Simulation summary

Crystal  expt.  Method  Remark  Result
ScN(100) [Fm-3m] with a VN(100) [Fm-3m] overlayer  -  r²SCAN+rVV10 with HSE06 band edges  this method failed a lab check: a barrier's change between two metals on one substrate  electron barrier 0.0162 eV; hole barrier 0.907 eV
cadmium tin diphosphide chalcopyrite  band gap = 1.17 eV (chalcopyrite, direct, lowest interband transition A)  r²SCAN+rVV10  -  theoretical band gap 0.8 eV
SiGe (Ge fraction 0.90625)/ZnS0.625Se0.1875Te0.1875 (substrate: GaAs(110))  -  HSE06+SOC  -  hole barrier from the first layer into the second 1.48 eV; theoretical first layer's gap 0.745 eV; theoretical second layer's gap 2.25 eV
MgSc2S4(100) [Fd-3m] on top of InPO4(011) [Cmcm]  -  r²SCAN+rVV10 with HSE06 band edges  -  valence offset (film less substrate) 1.87 eV; conduction offset (film less substrate) -0.0517 eV
C49-TiSi2 on AlGaSb2(110)  -  r2SCAN  -  interface energy 0.838 J/m²
Fd-3m LuRh2(111) on C2/c CaAl4O7(100)  -  r²SCAN+rVV10 with HSE06 band edges  this method failed a lab check: a barrier's change between two metals on one substrate  electron barrier 1.44 eV; hole barrier 4.44 eV
NaCl-type cerium monoantimonide  -  r2SCAN  -  strain at the best match to 4H-SiC(0001) that keeps its symmetry 16.2 %; smallest cell that fits 4H-SiC(0001) within 2% 74 Å²; strain at the best simple match to 4H-SiC(0001) that keeps its symmetry 16.2 %; strain at the best simple match to 4H-SiC(0001) 16.2 %
P63/mcm Hf5Al3N(10-11) on R-3 Pd20Te7(11-20)  -  r²SCAN+rVV10  -  work of separation 3.72 J/m²; shortest distance across 2.20 Å; contact potential -0.945 eV
Im-3m Li(110) on P6/mmm LaZn5(11-21), fit 2  -  r²SCAN+rVV10  -  work of separation 1.58 J/m²; shortest distance across 2.51 Å; contact potential -0.665 eV
Pnnm FeSe2(010) on R32 Ga7Te10(01-12)  -  r²SCAN+rVV10  -  work of separation 0.642 J/m²; shortest distance across 2.42 Å; interface dipole 0.341 eV
P63/mmc Zr(0001) on I-42d AgInSe2(110)  -  r²SCAN+rVV10  -  shortest distance across 2.59 Å; interface dipole -0.358 eV
ZnCr2O4(100) [Fd-3m] on top of Ga2O3(100) [C2/m]  -  r²SCAN+rVV10 with HSE06 band edges  -  valence offset (film less substrate) -0.248 eV; conduction offset (film less substrate) -0.159 eV